Simulation summary

vdW-DF-cx gives V1 Zn3 (Pm-3m) a calculated energy gap of 0.00 eV.
PBEsol gives Al1 Au1 S2 (C2/c) (+0.75% biaxial strain parallel to (001)) (remark: doubtful) a static dielectric constant ε_0 of 13.1.
HSE06 predicts that Al3 In1 La1 (I4mm) has a ΔE_f of -0.37 eV/atom.
PBEsol gives B1 Ga1 In4 P6 (C222) a minimum optical phonon frequency ω_min at the Γ point (imaginary modes negative) of 60.51 cm-1, a lattice thermal conductivity (κ_xx + κ_yy + κ_zz)/3 at 300 K of 16.60 W/m-K and a mean κ_lat of the monoisotopic crystal at T = 300 K of 16.71 W/m-K.
HSE06 predicts that Be3 Se1 Te3 Zn1 (Pm) (+1% biaxial strain parallel to (100)) has a calculated energy gap of 2.34 eV.
HSE06 gives Cr1 Ta1 (Pm-3m) a density of states within about 0.2 eV of the Fermi energy of 0.710 states/eV per atom and an average electron speed at the Fermi level of 7.165 10⁵ m/s.
PBEsol predicts that Hf1 Mo3 Nb6 Zr2 (Cmmm) has a crystal density of 9.333 g/cc, a mean nearest-neighbour distance of 2.803 Å, a c-axis length of 6.884 Å, an average distance between Hf and its 14 nearest neighbours of 3.104 Å and an average distance between Zr and its 14 nearest neighbours of 3.111 Å.
r2SCAN predicts that Al1 Ti1 Zr2 (P4/mmm) has a basal-plane resistivity scaling figure of merit (ρ_0λ) of 8.089 10⁻¹⁶ Ω m² and a c-axis resistivity–mean free path product of 13.95 10⁻¹⁶ Ω m².
PBEsol predicts that H6 Rh1 Y1 (R-3m) has a minimum optical phonon frequency ω_min at the Γ point (imaginary modes negative) of 75.84 cm-1.
B3PW91 gives Al1 N2 Sc1 (C2/m) (uniaxial strain ∥ [100]: +2%) a calculated energy gap of 2.19 eV.
LAK gives Ba1 P4 Pd2 (I4/mmm) (remark: doubtful: it includes the strain energy of another functional's geometry) a ΔE_f of -0.66 eV/atom.
PET-OMat-S (machine-learned potential) gives Ag1 Ca1 Ga1 La1 (F-43m) an average volume per atom of 26.5 Å3/atom.